Calculated properties

Task: estimate the HSEsol result for the Cd$_{\mathrm{Ga}}$-Li$_{\mathrm{i}}$ associate in GaN (in its lowest form at each charge) (remark: not checked against measurements).
Answer: ΔV$_{rel}$ (q = +1, E$_{F}$ = E$_{V}$) 12.2 Å³, relaxation volume ΔV$_{rel}$ of the +1 charge state, Fermi energy at the conduction band edge 18.1 Å³, biaxial strain coefficient of the formation energy ((001) plane, tensile strain positive) in charge state +1, Fermi energy at the valence-band maximum -232 meV/%, strain sensitivity of the defect formation energy under [100] uniaxial tensile stress, signed minimum over orientations (q = +1, Fermi level at VBM) -99 meV/% and formation energy change per unit tensile strain under [100] uniaxial stress, highest value over orientations, q = +1, E$_{F}$ at the valence band maximum -67 meV/%

Q: What does r2SCAN with semicore states give for an O atom (bonded to 1 In and 2 Ga at 1.87 to 2.06 Å) in amorphous In-Ga mixed oxide with a molar In-to-Ga ratio of 1:1 (defect-free, quenched sample 6) (remark: such values missed their lab check; a learned potential made the glass)?
A: The C_Q (e²qQ/h) of ¹⁷O is 3.84 MHz.

Q: What does r2SCAN molecular dynamics give for one impact of a neutral 50 eV Ar atom on pristine Ru(0001) (incident along the normal, aimed at a point 0.1 Å from the middle of the widest gap between the top atoms, on a line that passes 1.46 Å from Ru at the top and 1.58 Å from Ru at the top, slab at 0 K, depths below the host's highest atom, negative above it) (remark: one trajectory, not a mean)?
A: The ΔE$_{pot}$ at 185.6 fs is 24.17 eV and the ΔE$_{pot}$ at 687.6 fs is 8.37 eV.

Task: estimate the RPBE on rescaled rev-vdW-DF2 geometries result for outward P migration at the mixed Si/Ti termination of C54-TiSi$_{2}$(131) (axes a < b < c, 1.4 P atoms/nm², from its most stable site up to 2.15 Å deep to that on the surface) (remark: not checked against measurements; a host atom moved far off its site; metastable, as a structure with a displaced host atom lies over 1 eV lower; the saddle leads to a state with a displaced host atom; not the effective barrier, as the route passes a lower minimum that would trap the atom).
Answer: transition-state energy relative to the initial state, excluding zero-point energy 0.13 eV

Q: What does binary-encounter-Bethe (BEB) theory on G0W0 levels//ωB97X-D3(BJ) give for gaseous Co(vtms)(CO)(NO) (name: carbonyl(nitrosyl)(vinyltrimethylsilane)cobalt) (remark: not checked against measurements; G0W0's first level is far from the vertical ionization energy; spin-contaminated)?
A: The rate coefficient for ionization by electron impact (Maxwell–Boltzmann distribution, k_BT_e = 2 eV) is 8.1e-16 m³/s, the rate coefficient for ionization by electron impact (Maxwell–Boltzmann distribution, k_BT_e = 3 eV) is 5.8e-15 m³/s, the rate coefficient for ionization by electron impact (Maxwell–Boltzmann distribution, k_BT_e = 5 eV) is 3.6e-14 m³/s and the rate coefficient for ionization by electron impact (Maxwell–Boltzmann distribution, k_BT_e = 10 eV) is 1.9e-13 m³/s.

Q: What does rev-vdW-DF2//r2SCAN+rVV10 give for pristine (2×2) adatom–rest-atom Si(111) slab after HCl adsorption at 7.8 per nm² (1.53 nm² cell) (remark: a rebuilt layer, which a real surface needn't reach; r2SCAN+rVV10 missed its lab check on level shifts)?
A: The vacuum level offset between the modified and unmodified surfaces (modified minus unmodified), referenced to the bulk-like region of the slab is 0.67 eV.

Task: estimate the r2SCAN+rVV10 result for one Sn adatom on free-standing monolayer 1H-MoS$_{2}$ with a 21.8° pentagon-heptagon tilt boundary containing Mo-Mo bonds (where it lands).
Answer: shortest Sn-S distance 2.80 Å

Q: What does ωB97M-V/SMD//B3LYP-D4 with no outer waters give for the aqueous conversion of [NiBr2(H2O)4] (octahedral, triplet) to [NiBr2(H2O)3] (square pyramidal, triplet) (balanced by liquid water) (remark: not checked against measurements)?
A: The standard Gibbs free energy change at 25 °C is 18.4 kJ/mol.

Q: What does PBEsol ΔSCF on r2SCAN+rVV10 geometries give for a C atom (in C2H5OSi; bonded to 3 H and C) of the adsorbed product of the step O-H* + (O)2Si(OEt)2* → (O)3Si(OEt)* + EtOH (earlier: Si(OEt)4 binds at O-H and loses OEt as EtOH, then the grafted group loses OEt as EtOH to another O-H) on amorphous SiO$_{2}$ surface with OH at an areal density of 4.1 nm⁻² (coverage 0.69 per nm²) (remark: not checked against measurements; one small patch, and a learned potential made the glass; the surface is metastable, as it has a lower form; the product may have lower forms)?
A: The C 1s binding energy shift vs. C bonded to 3 H and C in gas-phase TEOS is -0.13 eV.

Task: estimate the GGA-PBEsol result for rs-Al$_{0.67}$Sc$_{0.33}$N with 8.33 cation% Ca and 8.33 cation% Si (stress-free, one quasi-random Al24Sc16Si4Ca4N48 cell) (remark: the same calculation in r2SCAN+rVV10 missed its lab check).
Answer: relative energy with respect to the wurtzite phase 99.4 meV per formula unit

Task: estimate the LAK on r2SCAN geometries result for an O atom (bonded to 1 In, 1 Ga and 1 Zn at 1.85 to 2.14 Å) in amorphous In-Ga-Zn oxide (In:Ga:Zn = 2:1:3) (defect-free, quenched sample 7) (remark: such values missed their lab check; a learned potential made the glass).
Answer: C_Q (e²qQ/h) of ¹⁷O 3.94 MHz

Q: What does HSE06 hybrid DFT give for the Sc$_{\mathrm{Zr}}$-Vac$_{\mathrm{O}}$ associate in baddeleyite (ZrO$_{2}$) (charge +2, spin 1/2, on the O site with 3 Zr at a mean 2.09 Å, about C1 symmetry, nucleus: Zr with 7 O at 2.04 to 2.28 Å, 4.66 Å from the atom with the most spin) (remark: the isotropic part is numerically unsure by about 3 MHz; the isotropic part lacks core polarization)?
A: The ⁹¹Zr hyperfine interaction tensor eigenvalue closest to zero is -2.01 MHz, the ⁹¹Zr hyperfine interaction tensor eigenvalue of second-largest magnitude is -2.04 MHz and the ⁹¹Zr principal hyperfine coupling constant of largest magnitude is -5.58 MHz.

Q: What does HISS + one-dimensional multiphonon theory with HSE06 coupling give for the Li$_{\mathrm{Zn}}$-N$_{\mathrm{O}}$ associate in InGaZnO$_{4}$ [P2/m] (with its cations ordered, on the O site with 2 Ga + 2 Zn neighbours at a mean 2.03 Å, net spin 2 μB at charge +2 and 1 μB at charge +1, in a metastable form at charge +1) (remark: one charge is never the lowest (negative U); one vibration describes it poorly; other routes probably dominate; such values missed their lab check badly, and real capture can be far faster)?
A: The σ$_{p}$(T = 300 K) for direct multiphonon capture of a hole at a defect of charge +1 is 5.5e-19 cm².

Q: What does r2SCAN on r2SCAN+rVV10 geometries give for reacted AlEt3 (split into C4H10Al (on Ga and O) and C2H5 (on Ga)) on bare (010)-oriented β-Ga$_{2}$O$_{3}$ surface (coverage 0.73 per nm²) (remark: the surface is metastable, as it has a lower form; other products may be lower)?
A: The vacuum-level shift upon adsorption (vs. the adsorbate-free surface) is -0.74 eV.

Q: What does harmonic transition-state theory on r2SCAN+rVV10//rev-vdW-DF2 give for I loss from AlI$_{3}$* to give AlI$_{2}$* and I* on the Al-terminated (110) facet of Al$_{3}$Ta already carrying 7.2 Br adatoms per nm² (1.4 nm² cell) (remark: the same calculation in rev-vdW-DF2 missed its lab check on clean surfaces' barriers; the layer has a lower arrangement that the search missed; the surface itself rearranges; counts from the reactant's rearranged layer; may include a further rebuilding of the surface; any barrier to entering the layer is left out; may be too fast, as any rise to the separated fragments isn't counted)?
A: The base-10 logarithm of the reaction probability per incident gas molecule at 300 °C, if not blocked by the layer is -1.6.

Q: What does transition-state theory with Eckart tunneling on r2SCAN-D4//ωB97X-D3(BJ) give for the bimolecular gas-phase abstraction step SiCl$_{3}$ + YCl$_{3}$ → SiCl$_{4}$ + YCl$_{2}$ (remark: not checked against measurements; in ωB97M-V at 300 °C it's limited by the products' separation, so only an upper bound; overstated, as the saddle lies below the reactants)?
A: The base-10 logarithm of the limiting high-pressure rate constant k$_{∞}$ in cm³ molecule⁻¹ s⁻¹ at 100 °C is -20.3, the base-10 logarithm of the limiting high-pressure rate constant k$_{∞}$ in cm³ molecule⁻¹ s⁻¹ at 200 °C is -18.2, the base-10 logarithm of the limiting high-pressure rate constant k$_{∞}$ in cm³ molecule⁻¹ s⁻¹ at 300 °C is -16.7 and the base-10 logarithm of the limiting high-pressure rate constant k$_{∞}$ in cm³ molecule⁻¹ s⁻¹ at 400 °C is -15.7.